Calculated properties

Compound & Case & Functional & Remark & Result \\
\hline
AlBrI$_{2}$* -> AlBrI* + I* on γ-TiAl(110) with Al termination & - & RPBE//rev-vdW-DF2 & this method puts whole depositions too far uphill & energy change of the surface reaction, each species adsorbed on its own -0.11 eV \\
dissociation of adsorbed CHOH into HCO* and H* on Si-terminated NbSi$_{2}$(10$\bar{1}$2) & - & rev-vdW-DF2 & not checked against measurements; the surface itself rearranges & energy change of the surface reaction, each species adsorbed on its own -0.73 eV \\
decomposition of surface-bound B2 to 2 surface-bound boron atoms on the Ru(10$\bar{1}$5) facet & - & r²SCAN+rVV10//rev-vdW-DF2 & not checked against measurements & energy change of the surface reaction, each species adsorbed on its own -0.92 eV \\
surface reaction N(CH$_{3}$)$_{2}$* + O* ⟶ CH$_{3}$NCH$_{2}$* + OH* on the W(110) slab & - & rev-vdW-DF2 & not checked against measurements & energy change of the surface reaction, each species adsorbed on its own 0.35 eV \\
reaction IrCp(CO)2* → IrCp(CO)* + CO* on Si-terminated IrSi(011) (axes b < a < c) & - & rev-vdW-DF2 & this method puts whole depositions too far uphill & energy change of the surface reaction, each species adsorbed on its own -0.40 eV \\
clean molybdenum (110) surface & reaction MoO2(acac)2 → C10H13MoO6* + H* (by C-H scission; MoO2(acac)2 = bis(acetylacetonato)dioxomolybdenum) at a full inhibitor layer of butanethiol (bound by BuSH → C4H9S* + ½ H2; 5.9 per nm²), less one molecule per cell,, in-plane cell area 1.54 nm² & r²SCAN+rVV10 & not checked against measurements; a product has no bond to the surface, and might desorb & reaction energy from the separated reactants to the adsorbed products -0.14 eV \\
clean cobalt (0001) surface & reaction [C2H3O2]* + MoO2Cl2 → Cl* + [C2H3O2]MoO2Cl* at a full inhibitor layer of acetic acid (bound by AcOH → C2H3O2* + ½ H2; 6.8 per nm²), in-plane cell area 1.47 nm² & optB88-vdW//r²SCAN+rVV10 & not checked against measurements & reaction energy from the separated reactants to the adsorbed products -0.30 eV \\
reaction Rh(acac)2* + H* → Rh(acac)* + Hacac* on Si-terminated MnP-type RhSi(011) (axes b < a < c) & Hacac: acetylacetone (enol), acac: acetylacetonate & RPBE//rev-vdW-DF2 & this method puts whole depositions too far uphill & energy change of the surface reaction, each species adsorbed on its own -0.12 eV \\
hydroxylated monoclinic ZrO2(-111), with 4.5 bridging OH per nm² & reaction C3H9OSi* + H2 → C3H10OSi + H* at a full inhibitor layer of (dimethylamino)trimethylsilane (bound by SiMe3(NMe2) + H* → SiC3H9* + C2H7N; 3.0 per nm²), 1.33 nm² cell & r²SCAN+rVV10 & this method missed its lab check on layers' densities and losses & reaction energy from the separated reactants to the adsorbed products 0.99 eV; reaction energy including product desorption, relative to the separated reactants 2.08 eV; product desorption energy 1.09 eV \\
a-HfO$_{2}$ (6.7 OH/nm²) & reaction PH3 → PH2* + H*, in-plane cell area 1.19 nm² & HSE06-D3(BJ)//r²SCAN+rVV10 & not checked against measurements; one patch of a glass that a learned potential made; other bonds change too & reaction energy from the separated reactants to the adsorbed products 1.07 eV \\
decomposition of surface-bound O$_{2}$ to 2 surface-bound oxygen atoms on the Ir(111) facet & - & optB88-vdW//rev-vdW-DF2 & not checked against measurements & energy change of the surface reaction, each species adsorbed on its own -2.37 eV \\
the reaction CH3N(C)CHCH2* → CH3N(C)CHCH* + H* on Al/Co-terminated CoAl(110) & - & RPBE//rev-vdW-DF2 & not checked against measurements; the program warned about an electronic state & energy change of the surface reaction, each species adsorbed on its own -0.49 eV \\
reaction SiCl* → Cl* + Si* on Si-terminated HfSi(210) (axes b < c < a) & - & r²SCAN+rVV10//rev-vdW-DF2 & not checked against measurements & energy change of the surface reaction, each species adsorbed on its own -0.58 eV \\
surface reaction AlH(CH$_{3}$)$_{2}$I_ads → AlH(CH$_{3}$)I_ads + CH$_{3}$_ads at the Al-terminated (001) surface of θ-CuAl$_{2}$ & - & RPBE//rev-vdW-DF2 & this method puts whole depositions too far uphill & energy change of the surface reaction, each species adsorbed on its own -0.17 eV \\
methyl-terminated amorphous SiO$_{2}$ with residual OH (2.8 Si-CH$_{3}$ and 1.4 OH per nm²), a model of SiOCH & reaction O-[C3H9Si]* + Ta(NMe2)5 → O-Ta(NMe2)4* + [C3H9Si]NMe2 (Ta(NMe2)5 = pentakis(dimethylamido)tantalum) at a full inhibitor layer of (dimethylamino)trimethylsilane (bound by SiMe3(NMe2) + H* → SiC3H9* + C2H7N; 0.7 per nm²), in-plane cell area 1.45 nm² & HSE06-D3(BJ)//r²SCAN+rVV10 & not checked against measurements; one patch of a glass that a learned potential made; the slab may have a lower form & reaction energy from the separated reactants to the adsorbed products -0.70 eV \\
reaction Mo((CH3)3CN)(NH3)* → Mo((CH3)3CNH)(NH2)* on Mo/N-terminated β-Mo2N(001) & - & optB88-vdW//rev-vdW-DF2 & this method puts whole depositions too far uphill; the program warned about an electronic state & energy change of the surface reaction, each species adsorbed on its own -0.99 eV \\
surface reaction Ta(CH$_{3}$O)(NH)(ads) → Ta(CH$_{3}$OH)N(ads) on N-terminated ε-TaN(10$\bar{1}$1) & - & RPBE//rev-vdW-DF2 & this method puts whole depositions too far uphill & energy change of the surface reaction, each species adsorbed on its own 1.49 eV \\
otherwise H-capped (2×2) GaN(0001) bearing adatoms of nitrogen & reaction SiH3* + H* → SiH4(g) (recombinative desorption) at an adatom and the nearest rest atom (N-SiH3 and Ga-H), in-plane supercell area 1.05 nm² & r²SCAN+rVV10 & not checked against measurements & reaction energy ΔE$_{r}$ to the isolated products 3.55 eV; ΔE$_{r}$ to the adsorbed product state, prior to desorption 3.01 eV; E$_{des}$ of the gaseous product 0.54 eV \\
the reaction SiCl2CH2CHCH2* → SiClCH2CHCH2* + Cl* on Si-terminated NiSi2(111) & - & RPBE//rev-vdW-DF2 & not checked against measurements & energy change of the surface reaction, each species adsorbed on its own -0.13 eV \\
the reaction CF2O* → CF2* + O* on Rh(211) & - & optB88-vdW//rev-vdW-DF2 & not checked against measurements & energy change of the surface reaction, each species adsorbed on its own -0.23 eV \\
H-covered Si(111) & reaction H* + H* → H2(g) (recombinative desorption) at two neighbouring top atoms (Si-H and Ge-H), 1.15 nm² cell & HSE06-D3(BJ)//r²SCAN+rVV10 & not checked against measurements & reaction energy ΔE$_{r}$ to the isolated products 2.07 eV; ΔE$_{r}$ to the adsorbed product state, prior to desorption 2.01 eV; E$_{des}$ of the gaseous product 0.07 eV \\
a-SiCN:H with 39 at.% H (modeled as Si$_{36}$N$_{22}$C$_{28}$H$_{54}$) & reaction Si-CH3 + CH3OH → Si-OCH3 + CH4 of one molecule with one Si-CH3 bond, mean value for 3 representative bonds & rev-vdW-DF2 on r²SCAN+rVV10 geometries & the same calculation in r2SCAN+rVV10 missed its lab check on reaction energies; the glass is a bond-switching model & reaction energy ΔE (from the isolated molecule and bare glass, byproduct released as gas, negative if favorable) -1.27 eV \\
the reaction CH2C* → CH2* + C* on Al-terminated Al3Ta(110) & - & r²SCAN+rVV10//rev-vdW-DF2 & not checked against measurements & energy change of the surface reaction, each species adsorbed on its own 0.99 eV \\
methylated silica glass (SiCOH) with three Si atoms per methyl group (simulation cell Si$_{30}$C$_{10}$O$_{55}$H$_{30}$) & reaction Si-O + NH3 → Si-NH2 + H-O of one molecule with one Si-O bond, one representative site, d(Si–O) = 1.6 Å, ∠Si–O–Si = 153°, attacked Si bound to 4 O, leaving O to 2 Si & r²SCAN on r²SCAN+rVV10 geometries & the same calculation in r2SCAN+rVV10 missed its lab check on reaction energies; the glass is a bond-switching model & reaction energy ΔE referenced to the isolated molecule and the bare glass, negative if favorable 1.26 eV \\
reaction Ni(CH3CH(CH3)NCHCHNC(CH3)CH3)(iPr-dad)* → Ni(iPr-dad)* + CH3CH(CH3)NCHCHNC(CH3)CH3* on Ni/Si-terminated NiSi(111) & iPr-dad: 1,4-diisopropyl-1,4-diazabutadiene & optB88-vdW//rev-vdW-DF2 & this method puts whole depositions too far uphill; the surface itself rearranges & energy change of the surface reaction, each species adsorbed on its own -1.28 eV \\
clean copper (111) surface & reaction HfI4 → HfI3* + I* at a full inhibitor layer of ethanol (bound by EtOH → C2H5O* + ½ H2; 4.7 per nm²), in-plane cell area 1.48 nm² & r²SCAN+rVV10 & not checked against measurements; a product has no bond to the surface, and might desorb; includes a rearrangement of the surface; the inhibitors move aside, over an unknown barrier & reaction energy from the separated reactants to the adsorbed products -2.35 eV \\
reaction AlH(iPr-amd)* → Al(iPr-amd)* + H* on Al/Ni-terminated NiAl(110) & iPr-amd: N,N'-diisopropylacetamidinate & RPBE//rev-vdW-DF2 & this method puts whole depositions too far uphill & energy change of the surface reaction, each species adsorbed on its own -0.09 eV \\
adsorbate-free Ge(001)-(2×1) & reaction P (second layer) + Ge (top layer) → P (top layer) + Ge (second layer) (direct exchange between the top two layers; the two bonded atoms swap places directly, with no adatom or vacancy to help), in-plane supercell area 2.56 nm² & RPBE//r²SCAN+rVV10 & not checked against measurements & ΔE$_{rxn}$ -0.17 eV; ΔE$_{r}$ (product at best site found) -0.21 eV \\
the reaction CH3C(CH3)O* → CH3C(CH2)O* + H* on N/Ti-terminated TiN(100) & - & rev-vdW-DF2 & not checked against measurements & energy change of the surface reaction, each species adsorbed on its own 0.06 eV \\
dissociation of adsorbed CH$_{2}$NH into CH$_{2}$N* and H* on Si-terminated Mo$_{5}$Si$_{3}$(110) & - & optB88-vdW//rev-vdW-DF2 & not checked against measurements & energy change of the surface reaction, each species adsorbed on its own -0.07 eV \\
the reaction CCCC* → 2 C2* on Al/Sc-terminated Al3Sc(111) & - & optB88-vdW//rev-vdW-DF2 & not checked against measurements; the surface itself rearranges & energy change of the surface reaction, each species adsorbed on its own -0.69 eV \\
organosilicate glass (SiCOH) with 25% of the bridging O atoms replaced by CH$_{2}$ (Si$_{32}$C$_{16}$O$_{48}$H$_{32}$ supercell) & reaction Si-C + HF → Si-F + H-C of one molecule with one Si-C bond, scission of one 1.85 Å bond chosen for its low-lying transition state, with 2 O and 2 C around the attacked silicon and 2 H and 2 Si around the leaving carbon, whose other bonds lie 107°, 108° and 120° from it & r²SCAN+rVV10 & this method missed its lab check on reaction energies; the glass is a bond-switching model & reaction energy ΔE referenced to the isolated molecule and the bare glass, negative if favorable -1.59 eV \\